With ωB97M-V//r2SCAN+rVV10 with a CCSD(T) cluster correction, we obtain for the etch step (*O)2Si(OH)2 + HI(g) → (*O)2SiI(OH) + H2O(g) (HI replacing OH) on α-quartz SiO2(0001) with 9.7 geminal OH groups per nm² (1.44 nm² cell) (remark: r2SCAN+rVV10 missed its lab check on barriers; a higher saddle may lie on the way; the saddle covers only a later part of the step) an activation energy from the adsorbed state of 1.32 eV, a saddle-point energy relative to the separated reactants of 1.08 eV and a largest cumulative energy rise from any state to a later one on the reaction and desorption pathway of 1.32 eV.